{"formula": "PtBiSb", "sg": "No. 146", "case": "point defect In_Bi (site 1 of 2), In doping level: 25%", "xc": "DFT-r2SCAN", "unit-cell edge length a [angstrom]": 9.331, "cell length c [angstrom]": 11.53, "mean dopant–neighbour distance over the 4 closest atoms [angstrom]": 2.815, "change in cell volume per atom [%]": -0.929}
{"formula": "Al", "sg": "No. 139", "xc": "DFT-r2SCAN", "unit-cell edge length a [angstrom]": 2.824, "cell length c [angstrom]": 3.990}
{"formula": "rocksalt TaC", "case": "point defect W_Ta, substituted fraction x = 1/16", "xc": "DFT-PBE", "unit-cell edge length a [angstrom]": 4.472, "mean dopant–neighbour distance over the 6 closest atoms [angstrom]": 2.229, "change in cell volume per atom [%]": -0.453}
{"formula": "FeCoB₂", "sg": "No. 11", "xc": "DFT-PBEsol", "unit-cell edge length a [angstrom]": 3.921, "lattice parameter b [angstrom]": 3.003, "cell length c [angstrom]": 5.182, "cell angle beta (conventional cell) [deg]": 90.65}
{"formula": "WNb₃S₇Se", "sg": "No. 156", "xc": "PBE+D3(BJ)", "unit-cell edge length a [angstrom]": 3.276, "cell length c [angstrom]": 24.13}
{"formula": "Hf2ZrS3Se3", "sg": "Cm", "xc": "PBE+D3(BJ)", "unit-cell edge length a [angstrom]": 13.42, "lattice parameter b [angstrom]": 3.668, "cell length c [angstrom]": 8.724, "volumetric mass density [g/cc]": 6.260, "mean distance to the closest neighbouring atom [angstrom]": 2.577, "cell angle beta (conventional cell) [deg]": 105.2}
{"formula": "In₃Ga₂AlN₆", "sg": "No. 8", "case": "point defect C_N (next to 3 Ga and 1 In), substituted fraction x = 1/18", "xc": "DFT-PBE", "unit-cell edge length a [angstrom]": 12.45, "lattice parameter b [angstrom]": 3.380, "cell length c [angstrom]": 8.084, "mean dopant–neighbour distance over the 4 closest atoms [angstrom]": 2.053, "change in cell volume per atom [%]": 0.638}
{"formula": "IrCu₂Al₃", "sg": "No. 65", "xc": "DFT-PBEsol", "unit-cell edge length a [angstrom]": 4.205, "lattice parameter b [angstrom]": 12.55, "cell length c [angstrom]": 2.971, "volumetric mass density [g/cc]": 8.476, "mean distance to the closest neighbouring atom [angstrom]": 2.554, "shortest interatomic distance d_min [angstrom]": 2.549}